Compound & Symmetry & Theory & Result \\
\hline
BiIn2TeO8 & Cmmm & DFT (r2SCAN) & electrons per atom (filled shells, Bi 6s) 1.5; band centre from the Fermi level (filled shells, Bi 6s) -9.02 eV; electrons per atom (filled shells, Bi 6p) 1.2; band centre from the Fermi level (filled shells, Bi 6p) -4.96 eV; electrons per atom (filled shells, In 5s) 0.5; band centre from the Fermi level (filled shells, In 5s) -6.19 eV \\
RbK2TlI4 & #10 & r2SCAN+rVV10 & electrons per atom (filled shells, Rb 4p) 6.0; band centre from the valence band top (filled shells, Rb 4p) -9.74 eV; electrons per atom (filled shells, K 3p) 6.0; band centre from the valence band top (filled shells, K 3p) -12.67 eV; electrons per atom (filled shells, Tl 6s) 2.0; band centre from the valence band top (filled shells, Tl 6s) -3.66 eV \\
Ba3InSn2O9 & #164 & DFT (r2SCAN) & electrons per atom (filled shells, Sn 5s) 0.6; band centre from the Fermi level (filled shells, Sn 5s) -6.32 eV; electrons per atom (filled shells, Sn 5p) 0.9; band centre from the Fermi level (filled shells, Sn 5p) -3.57 eV; electrons per atom (filled shells, O 2p) 5.1; band centre from the Fermi level (filled shells, O 2p) -1.52 eV \\
Ba2AgGa4Ge3 & #115 & DFT (r2SCAN) & electrons per atom (filled shells, Ga 4p) 2.2; band centre from the Fermi level (filled shells, Ga 4p) -3.64 eV; electrons per atom (filled shells, Ge 4s) 1.4; band centre from the Fermi level (filled shells, Ge 4s) -8.66 eV; electrons per atom (filled shells, Ge 4p) 3.0; band centre from the Fermi level (filled shells, Ge 4p) -3.40 eV \\
La2MgAl3 & P63/mmc & DFT (r2SCAN) & electrons per atom (filled shells, La 5d) 2.5; band centre from the Fermi level (filled shells, La 5d) -1.84 eV; electrons per atom (filled shells, La 4f) 0.1; band centre from the Fermi level (filled shells, La 4f) -1.24 eV; electrons per atom (filled shells, Al 3p) 2.3; band centre from the Fermi level (filled shells, Al 3p) -2.34 eV \\
Cs4RbNp3O12 & #139 & r2SCAN+U & electrons per atom (filled shells, Np 5f) 3.6; band centre from the valence band top (filled shells, Np 5f) -1.70 eV; electrons per atom (filled shells, O 2p) 4.6; band centre from the valence band top (filled shells, O 2p) -2.08 eV \\
PdAgSn & #129 & DFT (r2SCAN) & electrons per atom (filled shells, Pd 4d) 9.4; band centre from the Fermi level (filled shells, Pd 4d) -3.06 eV; electrons per atom (filled shells, Ag 4d) 9.8; band centre from the Fermi level (filled shells, Ag 4d) -5.05 eV; electrons per atom (filled shells, Sn 5s) 1.5; band centre from the Fermi level (filled shells, Sn 5s) -7.40 eV \\
AgGeIO6 & #163 & DFT (r2SCAN) & electrons per atom (filled shells, I 5p) 1.5; band centre from the valence band top (filled shells, I 5p) -7.72 eV; electrons per atom (filled shells, O 2p) 4.8; band centre from the valence band top (filled shells, O 2p) -4.08 eV \\